According to HSE06+D3(BJ)//r²SCAN+rVV10, a supported Cu4 cluster on CH3-modified SiO2(101) (α-cristobalite phase, Si-CH3 density 4.9 nm⁻²) (lowest-energy isomer identified, without surface reaction) (remark: the same calculation in r2SCAN+rVV10 missed its lab check) has a binding energy per atom against isolated adatoms (positive if bound) of 1.41 eV, a binding energy per atom against free atoms (positive if bound) of 1.65 eV and an energy to split into adsorbed clusters of 2 and 2 atoms of 1.15 eV.
According to transition-state theory on optB88-vdW//r²SCAN+rVV10, the reaction [C4H9S]* + Ru(C6H6)(chd) → [C4H9S]Ru(C6H6)* + chd (Ru(C6H6)(chd) = (benzene)(1,3-cyclohexadiene)ruthenium) at a full inhibitor layer of butanethiol (bound by BuSH → C4H9S* + ½ H2; 5.6 per nm²) on TiN (100), bare (in-plane cell area 1.78 nm², pressure of the gas 10 Pa) (remark: not checked against measurements; from a constrained structure, not a true saddle; its electronic state is in doubt; the reference layer relaxed to a lower form; with estimated vibrations) has a Arrhenius activation energy of the reaction from the adsorbed state (250 °C) of 5.67 eV, a log10 of the rate constant of the reaction from the adsorbed state in s⁻¹ (250 °C) of -41.6 and a log10 of the reaction probability per collision (250 °C) of -54.7.
At the r2SCAN meta-GGA level, an O atom (bonded to 1 In, 1 Ga and 2 Zn; 3.58 Å from the defect) at interstitial H (charge -1; as a hydroxyl; nearest metals In at 2.4 Å, In at 2.6 Å, In at 2.6 Å, Ga at 2.7 Å and In at 3.0 Å) in non-crystalline In–Ga–Zn oxide with [In]:[Ga]:[Zn] = 5:1:3 (remark: not checked against measurements; a learned potential made the glass; the structure isn't a minimum in HSE06; it may ionize in a larger cell; metals trap two of the electrons, and in HSE06 such forms are almost never as stable as charge +1; without the cell's charged background, about 0.2 eV higher per unit of positive charge; with the core hole its sign may differ) shows an initial-state O 1s binding-energy shift (relative to its element's mean in the defect-free film) of -0.06 eV and an initial-state O 1s binding-energy shift (relative to the same atom without the defect) of 0.03 eV.
At the PBEsol molecular dynamics level, one impact of a neutral 15 eV He atom on pristine tungsten (100) surface (incident along the normal, on a line that passes 1.45 Å from W at the top and 1.35 Å from W 1.5 Å below the top, slab at 0 K) (remark: not checked against measurements; the slab relaxed to another structure in this functional; one trajectory, not a mean) shows a greatest depth of the He (below the host's highest atom, negative above it) of 9.45 Å and a greatest recoil energy of any of the slab's atoms of 1.34 eV.
At the HISS + one-dimensional multiphonon theory with HSE06 coupling level, a Ge interstitial in zinc-blende Si0.5Ge0.5 (#216) (atomically ordered alloy, net magnetization 0 μB/cell (q = +2), 1 μB/cell (q = +1)) (remark: one charge is never the lowest (negative U); from an extrapolated curve; other routes probably dominate; depends on where the coupling is taken; such values missed their lab check badly, and real capture can be far faster) shows a direct multiphonon capture cross-section at 300 K (electron capture at charge +2) of 2.6e-17 cm².
At the r²SCAN ΔSCF on HSE06 geometries level, a Hf atom (bonded to 6 O at 2.10 to 2.34 Å and 1 Si at 2.83 Å; 1.9 Å from the defect's centre; 1.3 Å into the orthorhombic Hf0.5Zr0.5O2 from the interface) at an O vacancy (charge -1; spin moment 1 μB; 0.3 Å into the orthorhombic Hf0.5Zr0.5O2 from the interface) in a stack of interface model of orthorhombic Hf0.5Zr0.5O2(100) on a-SiO2 (remark: atoms' shifts narrowly missed their lab check; one small model of the interface; the alloy is an ordered stand-in; the mean of any spin-split line; the frozen core made Hf's shifts 21% too large in test molecules) shows a core-level Hf 4f binding-energy shift (relative to the same atom without the defect) of -1.31 eV.
At the rev-vdW-DF2 level, CHCHCHCH adsorbed on Mo(110) (remark: this method missed its lab check) shows a formation energy (against CH4(g) and H2(g)) of 2.23 eV.
According to PBEsol ΔSCF on r²SCAN+rVV10 geometries, an O atom (in C13H17HfO; bonded to C and Hf, and to Ru of the surface) of reacted Hf(MeCp)2Me(OMe) (split into C13H17HfO (on Ru) and CH3 (on Ru)) on bare Ru(0001) (coverage 0.63 per nm²) (remark: its lab check passed, but had no case like this; other products may be lower) has a core-level O 1s binding energy (from the Fermi level, calibrated to one measured line) of 531.80 eV.
At the DD-r²SCAN level, interstitial Rh in α-Al2O3 (R-3c) (net spin 1 μB at charge +2 and 2 μB at charge +1) (remark: such values missed their lab check) shows a vertical emission energy if radiative (electron capture at charge +2) of 3.57 eV, a vertical photoionization energy (electron release from charge +1) of 7.00 eV, a vertical emission energy if radiative (hole capture at charge +1) of 3.15 eV and a vertical photoionization energy (hole release from charge +2) of 6.58 eV.
At the HSE06 hybrid DFT level, a complex of an In vacancy and Al substituting for Zn in InGaZnO4 (#10) (ordered cations, ground-state configuration in each charge state) (remark: not checked against measurements) shows a lowest principal value of the elastic dipole (positive if it expands the crystal) (charge -2, Fermi level at the valence band top) of -6.9 eV, a middle principal value of the elastic dipole (positive if it expands the crystal) (charge -2, Fermi level at the valence band top) of -3.9 eV and a highest principal value of the elastic dipole (positive if it expands the crystal) (charge -2, Fermi level at the valence band top) of -3.5 eV.
According to r²SCAN+rVV10, antipolar orthorhombic (Pbca) ZrO2 with Sr on 6.25% of the cation sites and compensating vacancies on 3.12% of the O sites, with the dopants filling adjacent cation planes in turn, normal to the polar phase's b axis (Zr30Sr2O62 supercell, zero stress) has an effective coordination number of Sr of 6.9, a mean bond length of Sr of 2.499 Å, an effective coordination number of Zr of 6.5, a mean bond length of Zr of 2.137 Å, an effective coordination number of O of 3.3 and a mean bond length of O of 2.140 Å.
At the r2SCAN meta-GGA level, C on O's site next to interstitial Li in monoclinic HfO2 (P21/c) (in its lowest form at each charge) (remark: not checked against measurements) shows a lowest principal value of the elastic dipole (positive if it expands the crystal) (charge -1, Fermi level at the valence band top) of 5.9 eV, a middle principal value of the elastic dipole (positive if it expands the crystal) (charge -1, Fermi level at the valence band top) of 6.8 eV and a highest principal value of the elastic dipole (positive if it expands the crystal) (charge -1, Fermi level at the valence band top) of 19.6 eV.
According to transition-state theory on r²SCAN+rVV10, the reaction SiH2Cl* → SiH2* + Cl* (decomposition of an adsorbed fragment; the group's Cl moves to a surface Si atom that is two bonds from its site, and its Si atom bonds to a surface Si atom that is two bonds from its site) at the two atoms of one dimer (Si-SiH2Cl and Si-Cl) on otherwise adsorbate-free Si(001) 2×1 surface with one C atom in the subsurface directly under the adsorption site (surface cell area 2.36 nm²) (remark: this method missed its lab check on barriers; a state with two lone dangling bonds may have a lower, spin-polarized form; other bonds change too) has a log10 of the rate constant of crossing the barrier in s⁻¹ (400 °C) of 6.4, a log10 of the rate constant of crossing the barrier in s⁻¹ (600 °C) of 8.0, a log10 of the rate constant of crossing the barrier in s⁻¹ (800 °C) of 8.9 and a log10 of the rate constant of crossing the barrier in s⁻¹ (1000 °C) of 9.6.
At the collision-limit rate theory on ωB97M-V//ωB97X-D3(BJ) level, the exchange reaction HfF4(g) + Al(CH3)3(g) → Hf(CH3)F3(g) + Al(CH3)2F(g) (remark: not checked against measurements; no saddle was found, and the real rate may be far lower; the pair may be trapped as a complex) shows a log10 of an upper bound on the reaction probability per collision (100 °C, high-pressure limit) of -0.5, a log10 of an upper bound on the reaction probability per collision (200 °C, high-pressure limit) of -0.3, a log10 of an upper bound on the reaction probability per collision (300 °C, high-pressure limit) of -0.2 and a log10 of an upper bound on the reaction probability per collision (400 °C, high-pressure limit) of -0.2.
At the r²SCAN+rVV10//rev-vdW-DF2 level, the dissociation of adsorbed CH3CHCH2 into adsorbed CH3CHCH and H on Rh(211) (remark: the same calculation in rev-vdW-DF2 missed its lab check; the slab's lower magnetic state isn't used) shows an activation barrier from the adsorbed reactant of 0.47 eV and an energy of the transition state relative to the gas-phase reactant of -1.49 eV.
At the ωB97X-D3(BJ) level, gaseous ZrCl3(acac)⁻ (doublet, anion of: (acetylacetonato)trichlorozirconium) shows a smallest Cl-Zr-O angle of 88 degrees, a largest Cl-Zr-O angle of 171 degrees and a O-Zr-O angle of 83 degrees.